Calculated properties

Calculations on CoRuAl$_{2}$ [P4/mmm] with r²SCAN yield a Co 3d PDOS per atom integrated over occupied states of 8.0, an occupied Co 3d band centre relative to E$_{F}$ of -1.64 eV, a Ru 4d PDOS per atom integrated over occupied states of 7.7, an occupied Ru 4d band centre relative to E$_{F}$ of -2.21 eV, an Al 3p PDOS per atom integrated over occupied states of 2.1 and an occupied Al 3p band centre relative to E$_{F}$ of -3.90 eV.